DFT results

tetragonal BiO6Pb2Sc [P4/mmm, #123] was studied in MACE-MPA-0 (machine-learned potential), where its formation energy equals -1.71 eV/atom.
Within LDA, rhombohedral AlGaSc2Se6 [R3, #146] is found to have a formation energy of -1.18 eV/atom.
monoclinic Al2As3Ga2N [Cm, #8] was studied in PET-OMat-S (machine-learned potential), where its formation energy equals -0.33 eV/atom.
trigonal Ag2BiIPb [P3m1, #156] was studied in r²SCAN+rVV10, where its formation energy equals -0.07 eV/atom.
Within PBE, monoclinic CSe4Sn [C2/m, #12] (remark: doubtful: it includes the strain energy of another functional's geometry) is found to have a formation energy of 0.33 eV/atom.
Within PBE, monoclinic CoPdSi2 [P21/m, #11] is found to have a formation energy of -0.54 eV/atom.
Within PBEsol, orthorhombic lithium gallium disulfide [Pna21, #33] is found to have a formation energy of -1.04 eV/atom.
Within SCAN, orthorhombic FePdSc [Imma, #74] (remark: doubtful: it includes the strain energy of another functional's geometry) is found to have a formation energy of -0.54 eV/atom.
Experiment gives NbSi2 (P6222) a formation enthalpy of -138.2 kJ/mol. orthorhombic niobium disilicide [Cmcm, #63] was studied in r2SCAN, where its formation energy equals -0.40 eV/atom.
Within PBEsol, rhombohedral FH6NaO6Te [R3, #146] is found to have a formation energy of -1.32 eV/atom.
Within PET-OMat-S (machine-learned potential), BaFeSnTe4 [I-4] is found to have a formation energy of -0.45 eV/atom.
tetragonal ordered Sc0.8In0.2N [I4/m, #87] was studied in PET-OMat-S+D3(BJ) (machine-learned potential), where its formation energy equals -1.66 eV/atom.